compound; space group; theory; result; expt.
Ru7Ti5Sb3; R3m; r²SCAN; "mass density 9.21 g/cm^3; E_hull (compound itself excluded from the hull) 27 meV atom⁻¹; cohesive energy of the solid 5.66 eV atom⁻¹; DOS at the Fermi level 0.55 per eV per atom"; -
Li2O2; P-1; r²SCAN; "mass density 2.30 g/cm^3; E_hull (compound itself excluded from the hull) 33 meV atom⁻¹; cohesive energy of the solid 3.70 eV atom⁻¹"; Li2O2 (hexagonal, P63/mmc): density 2.36 g/cm³